Q: What does HSE06 give for AgIn (P4/nmm) (remark: doubtful: it includes the strain energy of another functional's geometry)?
A: The formation energy is 0.03 eV per atom.

Q: What does HSE06 give for rhombohedral Ta2InC (R3m, no. 160)?
A: The formation energy is -0.52 eV per atom.

Task: estimate the LDA result for Ca3NF3 (P21/m).
Answer: formation energy -3.10 eV per atom

Q: What does WC give for Hf2CS MAX phase (P63/mmc)?
A: The formation energy is -1.44 eV per atom.

Task: estimate the LDA result for NiAs-type IrSn.
Answer: formation energy -0.23 eV per atom

Task: estimate the PET-MAD-S 1.6 (machine-learned potential) result for Hf2TiZr6Ag3 (Cmmm).
Answer: formation energy -0.01 eV per atom

Q: What does r²SCAN give for NbTiGe2 (P2/m)?
A: The formation energy is -0.37 eV per atom.

Task: estimate the LDA result for tetragonal Hf2VRu (P4/mmm, no. 123) (remark: not the ground state; doubtful).
Answer: formation energy -0.30 eV per atom

Q: What does BEEF-vdW give for orthorhombic In4AuAs5 (Imm2, no. 44)?
A: The formation energy is -0.08 eV per atom.

Q: What does PET-MAD-S 1.6 (machine-learned potential) give for monoclinic Fr2Na3I5 (C2/m, no. 12)?
A: The formation energy is -1.68 eV per atom.

Task: estimate the MS0 result for rhombohedral Sc2SiTe (R3m, no. 160).
Answer: formation energy -0.90 eV per atom

Q: What does AM05 give for LaAuCo2 (R3m) (remark: doubtful: it includes the strain energy of another functional's geometry)?
A: The formation energy is -0.11 eV per atom.

Task: estimate the HSE06 result for Ru5Rh3 (Amm2).
Answer: formation energy 0.03 eV per atom

Q: What does LDA give for Hf3Ru2Pd (P4/mmm) (remark: doubtful: it includes the strain energy of another functional's geometry)?
A: The formation energy is -0.71 eV per atom.

Q: What does r²SCAN+D3(BJ) give for orthorhombic MgCdZnO3 (Imm2, no. 44) (remark: doubtful: it includes the strain energy of another functional's geometry)?
A: The formation energy is -1.91 eV per atom.

Q: What does optB88-vdW give for monoclinic Ag2SnSeSTe (Cc, no. 9) (remark: doubtful: it includes the strain energy of another functional's geometry)?
A: The formation energy is -0.18 eV per atom.

Q: What does r²SCAN give for SrZnWO5 (C2/c)?
A: The formation energy is -2.50 eV per atom.

Q: What does PBEsol give for monoclinic HgZnSSe (Cm, no. 8)?
A: The formation energy is -0.44 eV per atom.

Q: What does r²SCAN+rVV10 give for orthorhombic Y2Au2Ga (Cmmm, no. 65)?
A: The formation energy is -0.82 eV per atom.

Q: What does PET-OMat-S+D3(BJ) (machine-learned potential) give for orthorhombic ZnSiPBi (I212121, no. 24)?
A: The formation energy is 0.10 eV per atom.

Q: What does PBEsol give for In4NP3 (P-4m2)?
A: The formation energy is -0.07 eV per atom.

Q: What does PBEsol give for tetragonal NaZnP (P4/nmm, no. 129)?
A: The formation energy is -0.40 eV per atom.

Q: What does r²SCAN give for tetragonal LuOBr (P4/nmm, no. 129)?
A: The formation energy is -3.22 eV per atom.

Q: What does HSE06 give for monoclinic Cs3RbAu2P2 (Pm, no. 6)?
A: The formation energy is -0.47 eV per atom.